{"compound": "Mo2C", "space_group": "Pbcn", "system": "nitrogen diffusing interstitially, at rest N takes a site of C and pushes that atom out, at the highest saddle for diffusion in three dimensions, N next to 4 Mo, host C displaced off the lattice sites", "method": "r²SCAN", "shortest N-Mo interatomic distance [Å]": 1.91, "d(N–nearest occupied ideal Mo site) [Å]": 1.69, "distance from N to the nearest C vacancy [Å]": 1.7}